First-principles data

## V5WMo6 (space group Immm)
r2SCAN meta-GGA results
Im ε$_{inter}$ at ħω = 3 eV: 22
Im ε$_{inter}$ at ħω = 5 eV: 17

## Co$_{2}$MnIn intermetallic (space group P4/mmm)
r2SCAN meta-GGA results
density of states at the Fermi level: 0.57 per eV per atom

## ordered LiBr$_{0.8}$Cl$_{0.2}$ (space group P3m1)
r2SCAN meta-GGA results
energy spacing of the two uppermost valence bands: 0.00 eV

## C$_{5}$H$_{6}$AgClN$_{2}$O$_{4}$ (space group P-1)
r2SCAN+rVV10 results
∂E$_{g}$/∂p: -135 meV/GPa
calculated band-gap deformation potential dE_g/d ln V: 2.37 eV
calculated direct band gap deformation potential ∂E$_{g}$,dir/∂ln V: 2.87 eV
incompressibility K: 17.6 GPa

## Li$_{2}$TiVO$_{4}$ (lithium titanium vanadium oxide) (space group P2/m)
r2SCAN+U shifted to the HSE06 gap results
refractive index in the long-wavelength limit: 2.70
high-frequency dielectric constant ε$_{∞}$: 7.27
refractive index at 589 nm: 3.05
long-wavelength birefringence: 1.180
optical birefringence at 589 nm: 1.709
direct absorption onset at α = 1 μm⁻¹: 1.26 eV

## AuSrTeO$_{6}$ (space group C2)
r2SCAN meta-GGA results
C$_{46}$: -10.2 GPa

## NiVTe$_{2}$ (nickel vanadium telluride) (space group Cmce)
r2SCAN+rVV10 results
calculated band gap with SOC: 0.00 eV

## Yb$_{2}$RuH$_{6}$ (ytterbium ruthenium hydride) (space group Fm-3m)
r2SCAN meta-GGA results
B/G ratio: 1.54
longitudinal sound velocity v$_{L}$: 3.96 km/s
S-wave velocity V$_{S}$: 2.34 km/s
Debye-averaged speed of sound: 2.59 km/s
T$_{Debye}$: 357 K
minimum lattice thermal conductivity: 1.0 W m-1 K-1

## EuYbSn intermetallic (space group P6$_{3}$/mmc)
r2SCAN meta-GGA results
5d-projected local density of states at the Fermi level per eV per europium atom: 0.13
4f-projected local density of states at the Fermi level per eV per europium atom: 0.14
5d-projected local density of states at the Fermi level per eV per ytterbium atom: 0.074
4f-projected local density of states at the Fermi level per eV per ytterbium atom: 2.47
5s-projected local density of states at the Fermi level per eV per tin atom: 0.004
5p-projected local density of states at the Fermi level per eV per tin atom: 0.099

## Sr2ZnMoO6 (space group P21/c)
r2SCAN meta-GGA results
C$_{46}$: -1.4 GPa

## V$_{2}$WCr intermetallic (space group Immm)
r2SCAN meta-GGA results
remark: metallic, and in good metals electrons carry most of the heat
B/G ratio: 4.25
longitudinal sound velocity v$_{L}$: 5.54 km/s
S-wave velocity V$_{S}$: 2.34 km/s
Debye-averaged speed of sound: 2.65 km/s
T$_{Debye}$: 333 K
minimum lattice thermal conductivity: 1.0 W m-1 K-1

## K$_{2}$MgPuSe$_{4}$ (potassium magnesium plutonium selenide) (space group P2/m)
HSE06 hybrid DFT results
calculated E$_{gap}$: 1.48 eV